PdAu₆Cu [P4/mmm], neutral native Cu interstitial, supercell of 32 atoms | r2SCAN+rVV10 | density of states within about 0.4 eV of the Fermi level 0.280 states/eV per atom
Cr₄Ga [I4/m] | OFR2 (remark: doubtful: it includes the strain energy of another functional's geometry) | formation energy 0.02 eV/atom
BaPdCuSi [R3m], (112̄0) facet, t_film = 8.4 Å | PBEsol | density of states within about 0.2 eV of the Fermi level 0.640 states/eV per atom
Ti₂CoCu [P4mm], neutral vacancy on the Ti sublattice (site 3 of 6), supercell of 48 atoms | PBEsol | mean outward shift of the defect site's first shell of neighbours -0.154 Å | largest shift of a host atom 0.442 Å
HgI₂, substitutional Al impurity at the Hg site in a sheet, 1-in-8 replacement | r2SCAN | lattice constant a 8.892 Å | height between the outermost atoms 7.369 Å | mean distance from the doped site to its 4 nearest neighbours 2.557 Å | change in area per atom -1.046 %
BaSrCaTcO₆ [I4̄] | HSE06 | density of states within about 0.4 eV of the Fermi level 0.480 states/eV per atom
Hf2ZrSe4Te2 [Cm], sheet, 1 layer | rev-vdW-DF2 | work function 5.06 eV
YMoW₃Cu₃O₁₂ [R3̄] | HSE06 | energy of mixing from YW4Cu3O12 and YMo4Cu3O12 in the Im-3 structure -96.61 meV/atom
BiSeO₃Cl [P2₁2₁2₁], neutral vacancy on the O sublattice (site 3 of 3), supercell of 24 atoms | HSE06 | calculated widest gap near the Fermi level 3.176 eV | calculated gap between filled and empty levels 3.176 eV
Bi2Te2S [P-1], neutral Te-on-Bi antisite (6-fold site), 30-atom cell | PBEsol | mean outward shift of the defect site's first shell of neighbours -0.067 Å | largest shift of a host atom 0.152 Å
Mg2Y2Rh4Sn3Si [Cm] | PET-OMat-S (machine-learned potential) | volume 19.5 Å³/atom
Zr₂VN₂ [C2/m] | MACE-MPA-0 (machine-learned potential) | shear modulus (Hill average) 98.72 GPa | Young's modulus (Hill average) 255.8 GPa | Poisson's ratio (Hill average) 0.295 | longitudinal speed of sound in a polycrystal 7.157 km/s | transverse speed of sound in a polycrystal 3.856 km/s | elastic Debye temperature 544.0 K
InAu₂Sb [P4/mmm] | rev-vdW-DF2 (remark: doubtful: it includes the strain energy of another functional's geometry) | formation energy -0.07 eV/atom
HfCuGe2 [P4/nmm], (101) surface, 6.9 Å film | r2SCAN+SOC | work function 4.99 eV
Ir₃Pt [R3̄m], (112̄0) facet, t_film = 4.1 Å | PBEsol | work function 5.07 eV
In₃AlAs₄ [Amm2] | PET-OMAD-S (machine-learned potential) | formation energy -0.24 eV/atom
ZnCdHg₂S₃Se [Pm] | PBEsol | shear modulus (Hill average) 18.49 GPa | Young's modulus (Hill average) 50.41 GPa | highest zone-centre vibration of the computed cell 298.7 cm⁻¹ | energy of mixing from Cd2Hg2S3Se and Zn2Hg2S3Se in the Pm structure 3.672 meV/atom | Poisson's ratio (Hill average) 0.363 | longitudinal speed of sound in a polycrystal 3.659 km/s
TiTa₂W₈ [C2/m], (1 0 0) facet, t_film = 15.6 Å | PBEsol | work function 4.11 eV
In₇GaAs₈ [I4̄m2], substitutional Te impurity at the As site (next to 4 In), 1-in-16 replacement | HSE06 | calculated gap between filled and empty levels 0.000 eV
U₂PN₂ [P3̄m1] | SevenNet-0 (machine-learned potential) | volume 16.2 Å³/atom
Zr5Te4 [I4/m], Fe substituting for Zr (12-fold site), 1 in 15 | PBEsol+DMFT | largest lasting moment of a d shell in the paramagnet 2.365 μB | largest instantaneous moment of a d shell 2.592 μB
Mg₅VO₆ [C2/m], (0 1 0) facet, t_film = 4.5 Å | r2SCAN+D3(BJ)-ATM | largest spin moment on one atom 1.580 μB
BaCaAs2 [P-6m2], (11-20) surface, 9.5 Å film | TASK | electron affinity 1.76 eV
Sc₃Zr₃FeBi₂ [P6̄2m] | HSE06 | formation energy -0.28 eV/atom
Sc₄SiAsS₂ [P2/m], neutral vacancy on the Si sublattice, supercell of 32 atoms | HSE06 | density of states within about 0.4 eV of the Fermi level 0.268 states/eV per atom
Zr₄ZnInC₂ [P6̄m2], (112̄0) facet, t_film = 8.3 Å | r2SCAN | density of states within about 0.2 eV of the Fermi level 0.656 states/eV per atom
Zr₂Pd₂InBi [I4̄2d] | PBEsol | volume 21.6 Å³/atom
CrMnAl [I4mm] | MACE-MPA-0 (machine-learned potential) | bulk modulus 150 GPa
Ba2GaAsP [Pmmn] | SevenNet-0 (machine-learned potential) | volume 31.2 Å³/atom
TaRu₆Al₅ [C2/m], substitutional Ni impurity at the Ru site (next to 7 Al, 6 Ru and 1 Ta), 1-in-18 replacement | SevenNet-0 (machine-learned potential) | substitution energy -0.07 eV
Fe₄CoSi [P4/mmm] | r2SCAN | formation energy -0.16 eV/atom
Cu2CdGeS4 [I-42m], (100) surface, 5.5 Å film | PET-OMat-S+D3(BJ) (machine-learned potential) | surface energy 0.98 J/m2